{"formula": "CrCo3", "sg": "Pm-3m, No. 221", "case": "(111) facet, 4.0 Å thick film", "xc": "MEAM (force field)", "surface formation energy [J m-2]": 1.80}
{"formula": "Ni5Cu", "sg": "P4/mmm, No. 123", "case": "(110) facet, 6.9 Å thick film", "xc": "DFT-r2SCAN", "average nearest-neighbor distance ⟨dNN⟩ [Å]": 2.405, "slab thickness d between the centres of the outermost atoms [Å]": 5.279, "minimum atomic pair distance r_min [Å]": 2.383}
{"formula": "TaMoNiAl", "sg": "F-43m", "case": "Re substituting for Mo, 25% Re", "xc": "DFT-PBEsol", "remark": "doubtful: the average over energy may be far from the value at the Fermi level itself, and can even change the other way", "N(E) within ~0.4 eV of EF [states/eV per atom]": 0.603}
{"formula": "m-zirconium oxide", "case": "Mo_Zr center, sublattice concentration 1/8", "xc": "DFT (LDA)", "remark": "doubtful: it includes the strain energy of another functional's geometry", "ΔE_sub [eV]": 6.50}
{"formula": "CaMgGa2", "sg": "Fm-3m, No. 225", "case": "(110) facet, 4.9 Å thick film", "xc": "DFT (LDA)", "calculated band gap [eV]": 0.00}
{"formula": "Sc5Co4Cu", "sg": "P4/mmm", "case": "(110) surface, 8.7 Å film", "xc": "DFT-r2SCAN", "surface formation energy [J m-2]": 1.81}
{"formula": "YAgAl", "sg": "P-62m", "case": "(10-10) surface, 18.6 Å film", "xc": "r²SCAN+SOC", "remark": "doubtful: it includes the strain energy of another functional's geometry", "surface formation energy [J m-2]": 1.37}
{"formula": "Ga2AlBP4", "sg": "P3m1, No. 156", "case": "Si_P center (next to 1 Al and 3 Ga), sublattice concentration 1/16", "xc": "DFT-r2SCAN", "ΔE_sub [eV]": 2.05}
{"formula": "InGa4AlSb6", "sg": "P2, No. 3", "case": "V_Sb^{0} center (next to 4 Ga), supercell size: 24 atoms, reference: pure elements", "xc": "PET-OMat-S (machine-learned potential)", "energy of formation [eV]": 2.40}
{"formula": "Ti2TaGe2", "sg": "P4/mbm, No. 127", "xc": "DFT-PBEsol", "bulk modulus K [GPa]": 166}
{"formula": "MgScGa", "sg": "P-62m, No. 189", "case": "(10-10) facet, 12.0 Å thick film", "xc": "DFT-HSE06", "remark": "doubtful: it includes the strain energy of another functional's geometry", "surface formation energy [J m-2]": 1.49}
{"formula": "SrCuO2", "sg": "Cmcm", "xc": "PBEsol+DMFT", "largest paramagnetic-state d-shell local moment at long times [μ_B]": 0.794, "largest instantaneous d-shell magnetic moment [μ_B]": 0.922}
{"formula": "ZrTaSi", "sg": "P4/nmm, No. 129", "case": "V_Zr^{0} center, supercell size: 24 atoms, reference: pure elements", "xc": "r²SCAN+rVV10+SOC", "energy of formation [eV]": 5.14}
{"formula": "In4GaAsSb4", "sg": "R3m", "case": "(11-20) surface, 9.0 Å film", "xc": "DFT-HSE06", "calculated band gap [eV]": 1.27}
{"formula": "Ba2Pt3Zn6", "sg": "P-62m", "xc": "PET-MAD-S 1.6 (machine-learned potential)", "formation energy per atom [eV atom⁻¹]": -0.53}
{"formula": "Zr4VN4", "sg": "I4/m", "xc": "rev-vdW-DF2", "calculated band gap [eV]": 0.00}
{"formula": "Ti4MoNi", "sg": "P4/mmm", "case": "neutral Mo-on-Ti antisite (next to 4 Mo, 1 Ni and 9 Ti), 24-atom cell, from the pure elements", "xc": "DFT-PBEsol", "energy of formation [eV]": -0.43}
{"formula": "InCrO3", "sg": "R-3, No. 148", "xc": "DFT-r2SCAN", "volume [Å^3/atom]": 11.2}
{"formula": "chromium diarsenide", "sg": "Pnn2, No. 34", "case": "H_i^{0} center, 36-site supercell", "xc": "DFT-PBEsol", "remark": "doubtful", "cell spin magnetic moment [μ_B]": 0.484, "largest local spin magnetic moment μ_spin [μ_B]": 2.115}
{"formula": "SrAu3Si2", "sg": "C2/m, No. 12", "case": "(100) facet, 21.9 Å thick film", "xc": "HISS", "remark": "doubtful: it includes the strain energy of another functional's geometry", "surface formation energy [J m-2]": 0.85}
{"formula": "Ga2PbBr6", "sg": "R3", "case": "Sn substituting for Ga (site 1 of 2), 1 in 8", "xc": "DD-r²SCANH", "calculated energy gap between occupied and unoccupied states [eV]": 2.347, "cell spin magnetic moment [μ_B]": 1, "largest local spin magnetic moment μ_spin [μ_B]": 0.304}
{"formula": "K2LiGaF6", "sg": "Fm-3m, No. 225", "case": "Sr_K center, sublattice concentration 1/6", "xc": "DFT-PBEsol", "remark": "doubtful", "cell spin magnetic moment [μ_B]": 0.374, "largest local spin magnetic moment μ_spin [μ_B]": 0.113}
{"formula": "La2Zn5Sn", "sg": "P21/m, No. 11", "case": "La_i^{0} center, 32-site supercell", "xc": "DFT-HSE06", "N(E) within ~0.4 eV of EF [states/eV per atom]": 0.359}
{"formula": "MgY3Ni8", "sg": "Cm", "case": "neutral Y vacancy (next to 3 Mg, 12 Ni and 1 Y), 36-atom cell, from the pure elements", "xc": "DFT-r2SCAN", "energy of formation [eV]": 2.21}